formula  space group  case  method  remark  result
monoclinic P21/c HfO<sub>2</sub> with 3.12% cation-site Sr doping and 1.56% of O sites vacant for charge compensation  -  polar-phase (001) in-plane lattice, ε<sub>∥</sub> = +3%, this phase in its lowest-energy epitaxial orientation, single quasirandom Hf<sub>31</sub>SrO<sub>63</sub> supercell  DFT-LDA  not checked against measurements  total energy difference with respect to the Pca2_1 ferroelectric film -103.3 meV per formula unit
gas-phase reaction SiF3(OSiH3) → SiF2(OSiH3) + F  -  -  ωB97M(2)//PBE0-D3(BJ)  -  ΔH<sub>diss</sub>(298 K) of the bond 679.3 kJ mol⁻¹
gaseous SiCp(NMe2)3  -  -  PBE0-D3(BJ)  -  dipole moment 1.22 D; E(HOMO) -5.74 eV; computed H-L gap 5.43 eV; ZPE 875.3 kJ mol⁻¹; standard entropy S° at 298 K 570 J/(mol K); harmonic frequency of the mode with the highest IR intensity 1021 1/cm
amorphous Al2O3 with 7.2 OH per nm²  -  reaction [C5H7O2]* + Ru(EtCp)2 → EtCp* + [C5H7O2]Ru(EtCp)* (Ru(EtCp)2 = bis(ethylcyclopentadienyl)ruthenium) at a full inhibitor layer of acetylacetone (enol) (bound by Hacac + OH* → C5H7O2* + H2O; 3.6 per nm²), less one molecule per cell,, 1.11 nm² cell, gas at 10 Pa  transition-state theory on optB88-vdW//r2SCAN+rVV10  not checked against measurements; from a constrained structure, not a true saddle; one patch of a glass that a learned potential made; the final products' energy is unknown; the slab has a lower form; with estimated vibrations  log10(net TOF / s⁻¹) at 150 °C, without competing reactions -63.8; log10(net TOF / s⁻¹) at 250 °C, without competing reactions -52.1; log10(net TOF / s⁻¹) at 350 °C, without competing reactions -44.1
methylated silica glass (SiCOH) with three Si atoms for every two methyl groups (simulation cell Si<sub>27</sub>C<sub>18</sub>O<sub>45</sub>H<sub>54</sub>)  -  one CO molecule, at rest in the deepest energy well of a single cell, centered 2.84 Å from the closest atom of the undisturbed matrix, with a closest contact of 2.72 Å between O and H  r2SCAN+rVV10  the glass is a bond-switching model  harmonic vibrational frequency of the guest's highest mode with the glass atoms frozen 2200 1/cm; 2nd highest harmonic frequency of the guest (host atoms fixed) 100 1/cm; 3rd highest harmonic vibrational wavenumber of the guest in the rigid glass 100 1/cm; rigid-host harmonic frequency ω of guest mode 4 (in descending order of frequency) 80 1/cm; rigid-host harmonic frequency ω of guest mode 5 (in descending order of frequency) 70 1/cm; rigid-host harmonic frequency ω of guest mode 6 (in descending order of frequency) 50 1/cm
N_O in amorphous In-Ga oxide (In:Ga = 3:1)  -  averaged over sites, Fermi level at E<sub>C</sub>, chemical potentials from ½N<sub>2</sub> and ½O<sub>2</sub>  HISS  a learned potential made the glass; not checked against measurements, and a related check on crystals missed; a single hole may be bound too weakly  defect formation energy, q = 0 4.86 eV
the gas-phase dissociation SiF3O⁺ → SiF3 + O⁺  -  -  ωB97M-V//ωB97X-D3(BJ)  not checked against measurements; unsure, as CCSD(T) disagrees  energy of dissociation at 0 K 6.17 eV
dissociation of adsorbed Mo(NH)Br<sub>3</sub> into adsorbed Mo(NH)Br<sub>2</sub> and Br on Mo/N-terminated β-Mo<sub>2</sub>N(001)  -  -  rev-vdW-DF2  the program warned about an electronic state  length of the breaking Mo-Br bond in the transition state 3.38 Å; magnitude of the TS imaginary frequency with the slab atoms held fixed 47 1/cm; Q<sub>ads</sub>^TS (Bader, net) -1.27 e; change in forward activation energy on including zero-point energy -0.01 eV
decomposition of adsorbed Hf(NH<sub>2</sub>)I<sub>2</sub> to adsorbed HfI<sub>2</sub> and adsorbed NH<sub>2</sub> on Hf/N-terminated HfN(100)  -  -  harmonic transition-state theory on rev-vdW-DF2  this method missed its lab check on barriers  log10(k<sub>f</sub>/s⁻¹) at 200 °C 1.3; log10(k<sub>f</sub>/s⁻¹) at 300 °C 3.3; log10(k<sub>f</sub>/s⁻¹) at 400 °C 4.8
gaseous Re(OH)4⁻  -  triplet, anion of: tetrahydroxorhenium  ωB97X-D3(BJ)  a ground state's spin is unsure  shortest central atom–ligand distance d(Re–O) 1.925 Å; largest Re–O separation between centre and ligand 2.010 Å; smallest ∠(O–Re–O) 85 °; largest ∠O–Re–O 180 °
O vacancy in amorphous In–Ga–Zn–O with a cation ratio In:Ga:Zn of 3:2:1  -  S1 (174-atom structural model)  HSE06 hybrid DFT  a learned potential made the glass; not checked against measurements; the RPA puts such levels lower in energy  thermodynamic (+2/0) level measured downwards from the conduction band minimum, with the site optimized separately for each charge state -0.14 eV
clean Mo(110)  -  bis(ethylbenzene)molybdenum adsorbed on a full inhibitor layer of acetic acid (bound by AcOH → C2H3O* + O* + ½ H2; 3.9 per nm²), supercell area of 1.54 nm²  r2SCAN+rVV10  not checked against measurements  energy change on adsorption of the intact molecule (negative if bound) -1.27 eV
substitutional B at the Ti site 4.6 Å below the Si/Ti-terminated C54-TiSi<sub>2</sub>(131) surface  -  off-site relaxation of B, indices for a cell with a < b < c  rev-vdW-DF2  metastable, as the impurity lies lower away from the site  vertical position of B above the clean surface's outermost atoms -3.44 Å; B offset from the lattice site 1.36 Å; shortest B–Si distance 2.03 Å; Bader charge on B -0.93 e; maximum atomic displacement d<sub>max</sub> in the host 0.55 Å
reaction 7/4 NiSi2(s) + SiH3N(CH3)2(g) → 1/4 Si3N4(s) + 7/4 NiSi(s) + 2 SiC(s) + 9/2 H2(g)  -  -  RPBE//rev-vdW-DF2  not checked against measurements  E<sub>elec</sub>(products) − E<sub>elec</sub>(reactants) -0.97 eV; Δ<sub>r</sub>G at 200 °C, p<sub>i</sub> = 1 bar for every gas -3.18 eV; Δ<sub>r</sub>G at 300 °C, p<sub>i</sub> = 1 bar for every gas -3.50 eV; Δ<sub>r</sub>G at 400 °C, p<sub>i</sub> = 1 bar for every gas -3.82 eV
ZnTe  F-43m  substitutional Co on the Zn site (CoZn)  r2SCAN+rVV10  -  Co–Te nearest-neighbour bond length for charge 0 2.60 Å; distance of the Co atom from the lattice site, charge 0 0.05 Å; Co–Te nearest-neighbour bond length for charge -1 2.56 Å; distance of the Co atom from the lattice site, charge -1 0.10 Å
W  Im-3m  exchange of a solute Rh atom with a neighboring W vacancy, jump vector (0.5, 0.5, 0.5) in fractional coordinates, jump length 2.74 Å  RPBE + a wind-force scattering model  the same calculation in r2SCAN missed its lab check; its sign is often wrong in transition metals  electron-wind parameter K = ρZ_wind for I ∥ jump vector, counted negative when the wind drives the atom along the electron flow -391 uOhm cm